Relaxed structures from a DFT study of Bi on Si's site at the 90° Shockley partial in Si (Fd-3m)

They can include metastable forms and reference structures, such as a clean host or a free molecule. Learned potentials proposed many of the starting structures, and made any amorphous part.

The defect in the dipole's cell (BiSi575, net moment 1 μB), relaxed in r2SCAN:
576
Lattice="18.8433 -18.9121 -0.0004 21.0148 18.9121 -0.0003 0 0 15.3992" pbc="T T T"
Si 16.458 -12.988 0.044
Si 23.084 -12.992 0.044
Si 18.673 -12.202 0.037
Si 25.256 -12.159 0.038
Si 11.927 -9.85 0.03
Si 7.476 -6.659 0.047
Si 9.705 -5.789 0.044
Si 30.709 5.8 0.047
Si 32.946 6.662 0.047
Si 26.254 9.057 0
Si 28.495 9.854 0.028
Si 15.173 12.161 0.036
Si 21.755 12.212 0.035
Si 17.343 13.003 0.037
Si 23.971 12.998 0.044
Si 21.011 -16.152 0.096
Si 16.561 -15.348 0.085
Si 9.696 -3.373 0.065
Si 31.762 -2.875 0.11
Si 5.07 -2.748 0.103
Si 35.364 2.76 0.097
Si 8.649 2.898 0.128
Si 30.712 3.386 0.073
Si 4.343 3.568 0.099
Si 17.246 15.357 0.089
Si 23.874 15.358 0.086
Si 19.424 16.162 0.092
Si 37.959 -0.392 0.176
Si 2.489 0.403 0.184
Si 35.703 0.403 0.231
Si 4.745 -0.392 0.255
Si 31.288 -0.603 0.522
Si 9.094 0.62 0.529
Si 11.36 0.63 1.424
Si 29.027 -0.61 1.475
Si 15.735 -0.395 1.696
Si 26.419 -3.589 1.822
Si 13.145 -3.473 1.825
Si 19.888 -3.543 1.837
Si 28.633 -2.899 1.806
Si 15.444 -2.741 1.823
Si 22.121 -2.737 1.833
Si 22.367 -0.385 1.788
Si 17.994 0.395 1.764
Si 24.611 0.412 1.753
Si 18.28 2.744 1.821
Si 24.954 2.755 1.838
Si 11.776 2.911 1.785
Si 13.989 3.597 1.805
Si 20.515 3.551 1.836
Si 14.053 5.935 1.845
Si 15.292 -9.839 1.927
Si 21.945 -9.844 1.92
Si 28.52 -9.797 1.87
Si 17.523 -9.055 1.917
Si 24.141 -9.038 1.912
Si 30.736 -6.788 1.866
Si 17.553 -6.693 1.878
Si 24.158 -6.695 1.874
Si 13.082 -5.854 1.879
Si 19.785 -5.902 1.873
Si 26.363 -5.926 1.854
Si 27.256 3.496 1.85
Si 20.628 5.91 1.87
Si 27.33 5.873 1.892
Si 16.259 6.701 1.867
Si 22.861 6.702 1.881
Si 9.687 6.799 1.863
Si 16.284 9.044 1.906
Si 22.898 9.064 1.917
Si 11.904 9.808 1.869
Si 25.13 9.848 1.929
Si 18.478 9.855 1.915
Si 17.702 -16.142 2.015
Si 19.898 -15.348 2.013
Si 13.091 -13.017 1.975
Si 19.789 -12.993 1.968
Si 15.318 -12.21 1.962
Si 21.986 -12.198 1.963
Si 10.813 -9.025 1.956
Si 10.826 -6.62 1.958
Si 32.914 -5.978 1.958
Si 6.32 -5.887 1.977
Si 32.853 -3.645 2.018
Si 6.249 -3.515 2.014
Si 34.985 -2.757 2.019
Si 8.468 -2.649 2.025
Si 31.955 2.657 2.02
Si 5.443 2.769 2.033
Si 34.179 3.522 2.008
Si 7.57 3.662 2.04
Si 7.509 5.993 1.969
Si 29.591 6.634 1.961
Si 29.607 9.037 1.958
Si 18.443 12.209 1.956
Si 25.108 12.218 1.963
Si 20.642 13.003 1.965
Si 20.54 15.359 2.009
Si 22.737 16.152 2.018
Si 1.422 -0.399 2.102
Si 39.03 0.411 2.094
Si 34.62 -0.41 2.174
Si 5.817 0.423 2.201
Si 8.092 -0.311 2.387
Si 32.33 0.315 2.365
Si 12.369 -0.304 3.42
Si 28.033 0.315 3.47
Si 25.736 -0.393 3.624
Si 14.66 0.406 3.595
Si 29.647 -3.746 3.748
Si 25.416 -2.738 3.739
Si 12.022 -2.646 3.741
Si 19.061 -0.399 3.701
Si 21.31 0.412 3.716
Si 14.993 2.75 3.723
Si 17.216 3.538 3.748
Si 10.774 3.759 3.736
Si 18.638 -9.841 3.847
Si 25.226 -9.823 3.841
Si 14.167 -9.048 3.847
Si 20.852 -9.048 3.839
Si 27.422 -9.048 3.797
Si 14.194 -6.667 3.808
Si 20.881 -6.69 3.801
Si 27.423 -6.728 3.781
Si 29.642 -6.05 3.78
Si 16.448 -5.902 3.798
Si 23.095 -5.886 3.794
Si 16.544 -3.539 3.755
Si 23.194 -3.529 3.758
Si 18.804 -2.751 3.758
Si 28.392 2.659 3.756
Si 21.598 2.762 3.76
Si 23.86 3.553 3.768
Si 17.324 5.893 3.787
Si 23.965 5.915 3.804
Si 10.78 6.064 3.776
Si 12.998 6.741 3.775
Si 19.537 6.7 3.798
Si 26.22 6.682 3.82
Si 13.002 9.061 3.795
Si 19.573 9.058 3.834
Si 15.199 9.835 3.832
Si 21.787 9.851 3.846
Si 21.017 -16.15 3.943
Si 16.561 -15.347 3.93
Si 16.459 -12.988 3.891
Si 23.087 -12.99 3.893
Si 18.674 -12.201 3.886
Si 25.258 -12.156 3.888
Si 11.929 -9.848 3.879
Si 7.474 -6.652 3.898
Si 9.704 -5.787 3.894
Si 9.695 -3.371 3.916
Si 35.364 2.758 3.942
Si 30.727 3.382 3.91
Si 4.348 3.57 3.947
Si 30.717 5.798 3.892
Si 32.949 6.665 3.895
Si 26.253 9.061 3.853
Si 28.492 9.863 3.88
Si 15.17 12.17 3.876
Si 21.758 12.21 3.883
Si 17.343 13.003 3.885
Si 23.973 12.997 3.894
Si 17.246 15.356 3.934
Si 23.879 15.357 3.933
Si 19.424 16.162 3.938
Si 31.776 -2.885 3.959
Si 5.074 -2.749 3.952
Si 37.957 -0.392 4.019
Si 2.506 0.407 4.024
Si 8.648 2.898 3.978
Si 4.755 -0.392 4.1
Si 35.697 0.401 4.073
Si 31.331 -0.606 4.353
Si 9.091 0.62 4.38
Si 29.073 -0.609 5.317
Si 11.357 0.629 5.275
Si 15.731 -0.395 5.546
Si 22.407 -0.384 5.623
Si 17.988 0.397 5.615
Si 24.673 0.406 5.576
Si 11.775 2.911 5.636
Si 28.52 -9.795 5.719
Si 30.737 -6.783 5.715
Si 17.557 -6.69 5.727
Si 24.164 -6.69 5.723
Si 13.082 -5.853 5.728
Si 19.79 -5.899 5.722
Si 26.369 -5.919 5.702
Si 26.432 -3.58 5.669
Si 13.144 -3.473 5.674
Si 19.895 -3.54 5.685
Si 28.648 -2.893 5.65
Si 15.442 -2.741 5.673
Si 22.131 -2.733 5.68
Si 18.278 2.745 5.672
Si 24.969 2.752 5.683
Si 27.272 3.483 5.691
Si 13.988 3.598 5.656
Si 20.513 3.553 5.687
Si 14.052 5.936 5.696
Si 20.627 5.912 5.721
Si 27.337 5.864 5.736
Si 16.259 6.7 5.714
Si 22.86 6.703 5.733
Si 9.687 6.801 5.713
Si 16.284 9.042 5.749
Si 11.904 9.812 5.719
Si 13.096 -13.013 5.823
Si 19.793 -12.989 5.816
Si 15.323 -12.206 5.811
Si 21.989 -12.195 5.811
Si 15.295 -9.836 5.776
Si 21.949 -9.841 5.769
Si 17.526 -9.053 5.766
Si 10.813 -9.023 5.804
Si 24.144 -9.034 5.761
Si 10.825 -6.619 5.808
Si 32.919 -5.983 5.806
Si 6.319 -5.886 5.83
Si 7.509 5.994 5.819
Si 29.594 6.638 5.802
Si 29.608 9.04 5.803
Si 22.897 9.066 5.769
Si 25.129 9.849 5.782
Si 18.479 9.852 5.763
Si 18.447 12.206 5.801
Si 25.107 12.219 5.816
Si 20.645 13.001 5.812
Si 17.71 -16.138 5.858
Si 19.904 -15.344 5.859
Si 32.865 -3.652 5.865
Si 6.247 -3.514 5.867
Si 34.995 -2.757 5.868
Si 8.467 -2.649 5.877
Si 1.442 -0.398 5.937
Si 39.063 0.418 5.916
Si 31.965 2.662 5.862
Si 5.442 2.769 5.884
Si 34.188 3.527 5.853
Si 7.569 3.662 5.89
Si 20.546 15.356 5.851
Si 22.742 16.152 5.863
Si 34.641 -0.408 6.025
Si 5.811 0.422 6.055
Si 8.089 -0.311 6.24
Si 32.354 0.321 6.195
Si 12.368 -0.304 7.271
Si 28.065 0.31 7.33
Si 14.658 0.407 7.446
Si 19.07 -0.399 7.541
Si 25.759 -0.392 7.476
Si 21.322 0.41 7.546
Si 27.423 -9.045 7.647
Si 27.424 -6.724 7.631
Si 29.644 -6.045 7.63
Si 16.45 -5.9 7.646
Si 23.098 -5.882 7.643
Si 29.651 -3.739 7.6
Si 16.546 -3.538 7.603
Si 23.202 -3.526 7.607
Si 18.806 -2.75 7.604
Si 25.426 -2.735 7.588
Si 12.021 -2.646 7.591
Si 14.993 2.75 7.573
Si 28.403 2.659 7.607
Si 21.603 2.761 7.606
Si 17.214 3.541 7.599
Si 23.866 3.549 7.612
Si 10.773 3.759 7.586
Si 17.322 5.897 7.637
Si 10.78 6.064 7.625
Si 12.998 6.743 7.625
Si 19.536 6.701 7.65
Si 13.001 9.063 7.645
Si 16.467 -12.98 7.739
Si 23.086 -12.99 7.743
Si 18.68 -12.196 7.735
Si 25.258 -12.155 7.738
Si 11.931 -9.844 7.727
Si 18.642 -9.836 7.696
Si 25.226 -9.821 7.69
Si 14.17 -9.044 7.696
Si 20.856 -9.044 7.689
Si 7.475 -6.657 7.75
Si 14.196 -6.665 7.657
Si 20.884 -6.686 7.65
Si 9.704 -5.788 7.745
Si 30.733 3.407 7.74
Si 30.72 5.813 7.734
Si 23.969 5.911 7.651
Si 26.225 6.675 7.666
Si 32.955 6.672 7.742
Si 19.571 9.06 7.686
Si 26.255 9.056 7.702
Si 15.203 9.824 7.678
Si 21.786 9.853 7.698
Si 28.494 9.856 7.732
Si 15.18 12.154 7.716
Si 21.755 12.213 7.735
Si 17.351 12.995 7.731
Si 23.97 13 7.745
Si 21.013 -16.15 7.795
Si 16.575 -15.339 7.776
Si 9.694 -3.372 7.766
Si 31.786 -2.886 7.798
Si 5.07 -2.748 7.804
Si 38.017 -0.389 7.84
Si 35.383 2.77 7.783
Si 8.647 2.898 7.828
Si 4.345 3.569 7.798
Si 17.262 15.347 7.773
Si 23.874 15.359 7.785
Si 19.437 16.16 7.781
Si 2.49 0.404 7.882
Si 35.792 0.423 7.87
Si 4.745 -0.391 7.955
Si 31.336 -0.606 8.157
Si 9.09 0.62 8.231
Si 11.357 0.63 9.126
Si 29.079 -0.595 9.215
Si 15.736 -0.395 9.394
Si 24.653 0.405 9.411
Si 26.436 -3.576 9.522
Si 13.145 -3.474 9.524
Si 19.895 -3.539 9.533
Si 28.654 -2.886 9.504
Si 15.444 -2.741 9.521
Si 22.13 -2.734 9.526
Si 22.395 -0.384 9.464
Si 17.996 0.396 9.459
Si 18.281 2.745 9.519
Si 24.968 2.749 9.53
Si 11.775 2.911 9.486
Si 27.273 3.477 9.539
Si 13.988 3.598 9.505
Si 20.516 3.551 9.533
Si 14.052 5.937 9.545
Si 15.301 -9.827 9.625
Si 21.948 -9.841 9.619
Si 28.52 -9.796 9.568
Si 17.531 -9.047 9.616
Si 24.143 -9.034 9.611
Si 30.735 -6.779 9.568
Si 17.559 -6.686 9.576
Si 24.163 -6.689 9.573
Si 32.93 -6.006 9.644
Si 13.083 -5.854 9.578
Si 19.79 -5.897 9.57
Si 26.37 -5.917 9.553
Si 20.628 5.91 9.569
Si 27.339 5.859 9.586
Si 16.258 6.704 9.567
Si 22.862 6.701 9.58
Si 9.687 6.8 9.562
Si 16.282 9.048 9.605
Si 22.897 9.064 9.617
Si 11.903 9.815 9.569
Si 25.129 9.847 9.63
Si 18.478 9.855 9.616
Si 17.702 -16.139 9.713
Si 19.899 -15.347 9.712
Si 13.112 -12.99 9.671
Si 19.79 -12.991 9.667
Si 15.336 -12.193 9.659
Si 21.987 -12.196 9.662
Si 10.814 -9.026 9.655
Si 10.826 -6.621 9.658
Si 6.319 -5.887 9.679
Si 32.891 -3.682 9.681
Si 6.246 -3.514 9.717
Si 35.014 -2.768 9.704
Si 8.466 -2.649 9.727
Si 32.606 0.436 9.745
Si 32 2.722 9.67
Si 5.441 2.769 9.734
Si 34.217 3.56 9.696
Si 7.568 3.662 9.74
Si 7.509 5.994 9.669
Si 29.598 6.624 9.657
Si 29.61 9.03 9.657
Si 18.444 12.209 9.656
Si 25.107 12.218 9.665
Si 20.641 13.005 9.665
Si 20.54 15.361 9.708
Si 22.737 16.154 9.718
Si 1.422 -0.398 9.803
Si 34.779 -0.406 9.803
Si 39.031 0.413 9.791
Si 5.809 0.422 9.905
Si 8.088 -0.311 10.09
Si 12.37 -0.304 11.12
Si 27.972 0.313 11.188
Si 25.696 -0.393 11.329
Si 14.662 0.406 11.294
Si 25.412 -2.741 11.438
Si 12.022 -2.646 11.441
Si 19.07 -0.399 11.391
Si 21.322 0.41 11.396
Si 14.994 2.75 11.421
Si 17.216 3.539 11.447
Si 10.773 3.76 11.436
Si 18.638 -9.84 11.546
Si 25.221 -9.827 11.54
Si 27.417 -9.054 11.496
Si 14.169 -9.048 11.547
Si 20.852 -9.048 11.539
Si 14.195 -6.667 11.507
Si 20.879 -6.69 11.5
Si 27.412 -6.737 11.482
Si 29.628 -6.057 11.486
Si 16.449 -5.901 11.496
Si 23.092 -5.888 11.493
Si 29.631 -3.751 11.458
Si 16.546 -3.539 11.452
Si 23.192 -3.532 11.456
Si 18.807 -2.751 11.453
Si 28.387 2.649 11.462
Si 21.602 2.76 11.455
Si 23.864 3.548 11.459
Si 17.323 5.896 11.487
Si 23.968 5.911 11.5
Si 10.779 6.065 11.475
Si 12.998 6.743 11.475
Si 19.537 6.7 11.498
Si 26.224 6.675 11.513
Si 13.001 9.063 11.495
Si 19.571 9.059 11.536
Si 26.254 9.056 11.55
Si 15.199 9.835 11.535
Si 21.786 9.852 11.547
Si 21.011 -16.151 11.646
Si 16.563 -15.345 11.631
Si 16.461 -12.985 11.592
Si 23.083 -12.993 11.593
Si 18.675 -12.2 11.586
Si 25.255 -12.16 11.587
Si 11.929 -9.85 11.578
Si 7.475 -6.657 11.598
Si 9.705 -5.789 11.594
Si 9.695 -3.372 11.616
Si 31.812 -3.044 11.633
Si 35.364 2.771 11.642
Si 30.739 3.346 11.6
Si 4.343 3.568 11.648
Si 30.725 5.776 11.586
Si 32.953 6.662 11.593
Si 28.494 9.855 11.58
Si 15.171 12.169 11.581
Si 21.755 12.212 11.585
Si 17.344 13.003 11.586
Si 23.97 12.999 11.595
Si 17.249 15.356 11.636
Si 23.874 15.359 11.636
Si 19.425 16.165 11.64
Si 5.07 -2.748 11.654
Si 37.957 -0.387 11.725
Si 2.49 0.404 11.735
Si 8.648 2.898 11.678
Si 4.745 -0.392 11.806
Si 35.7 0.415 11.779
Bi 31.245 -0.478 11.873
Si 9.091 0.62 12.08
Si 11.359 0.63 12.975
Si 28.758 -0.614 13.162
Si 15.737 -0.396 13.244
Si 22.382 -0.383 13.324
Si 17.997 0.395 13.31
Si 24.633 0.409 13.278
Si 11.776 2.911 13.335
Si 28.519 -9.797 13.419
Si 30.734 -6.786 13.418
Si 17.556 -6.69 13.427
Si 24.147 -6.705 13.424
Si 13.082 -5.855 13.428
Si 19.788 -5.9 13.421
Si 26.349 -5.942 13.405
Si 26.4 -3.61 13.373
Si 13.145 -3.474 13.373
Si 19.892 -3.541 13.383
Si 28.609 -2.922 13.37
Si 15.444 -2.741 13.371
Si 22.126 -2.735 13.377
Si 18.281 2.744 13.369
Si 24.959 2.751 13.384
Si 27.261 3.484 13.387
Si 13.989 3.597 13.354
Si 20.516 3.551 13.383
Si 14.053 5.936 13.394
Si 20.629 5.91 13.419
Si 27.335 5.863 13.434
Si 16.259 6.703 13.416
Si 22.862 6.701 13.429
Si 9.686 6.799 13.412
Si 11.903 9.81 13.419
Si 13.098 -13.006 13.525
Si 19.787 -12.994 13.518
Si 15.324 -12.203 13.512
Si 21.983 -12.201 13.512
Si 15.296 -9.834 13.476
Si 21.941 -9.849 13.469
Si 17.526 -9.052 13.466
Si 10.813 -9.028 13.504
Si 24.135 -9.045 13.461
Si 10.826 -6.623 13.507
Si 32.919 -5.992 13.519
Si 6.319 -5.887 13.528
Si 7.508 5.993 13.519
Si 29.598 6.618 13.5
Si 16.282 9.047 13.455
Si 29.61 9.026 13.502
Si 22.898 9.064 13.467
Si 25.13 9.847 13.479
Si 18.478 9.855 13.465
Si 18.442 12.21 13.506
Si 25.107 12.218 13.514
Si 20.64 13.004 13.515
Si 17.699 -16.141 13.566
Si 19.896 -15.349 13.563
Si 32.871 -3.661 13.594
Si 6.247 -3.515 13.566
Si 34.992 -2.756 13.571
Si 8.467 -2.649 13.576
Si 39.027 0.412 13.645
Si 31.971 2.693 13.592
Si 5.441 2.768 13.584
Si 34.194 3.539 13.561
Si 7.569 3.662 13.59
Si 20.538 15.36 13.559
Si 22.735 16.152 13.568
Si 1.419 -0.399 13.651
Si 34.629 -0.407 13.73
Si 5.811 0.422 13.754
Si 8.089 -0.311 13.939
Si 32.393 0.397 14.049
Si 12.372 -0.304 14.969
Si 27.894 0.346 15.112
Si 14.664 0.406 15.144
Si 19.065 -0.4 15.245
Si 25.647 -0.395 15.213
Si 27.42 -9.051 15.347
Si 27.417 -6.732 15.332
Si 29.637 -6.056 15.332
Si 16.448 -5.903 15.347
Si 23.087 -5.891 15.345
Si 29.638 -3.753 15.308
Si 16.545 -3.54 15.303
Si 23.183 -3.535 15.309
Si 18.805 -2.752 15.305
Si 25.402 -2.748 15.293
Si 12.023 -2.646 15.29
Si 21.314 0.41 15.255
Si 14.995 2.75 15.271
Si 28.367 2.673 15.318
Si 21.599 2.76 15.307
Si 17.217 3.539 15.297
Si 23.86 3.55 15.313
Si 10.774 3.759 15.285
Si 17.323 5.895 15.337
Si 10.78 6.064 15.325
Si 12.999 6.741 15.324
Si 19.537 6.7 15.348
Si 13.002 9.06 15.345
Si 18.636 -9.842 15.397
Si 25.223 -9.826 15.39
Si 20.849 -9.051 15.389
Si 14.167 -9.049 15.397
Si 14.194 -6.668 15.358
Si 20.875 -6.693 15.352
Si 23.967 5.912 15.351
Si 26.222 6.677 15.364
Si 19.571 9.059 15.385
Si 15.201 9.829 15.387
Si 21.786 9.852 15.396
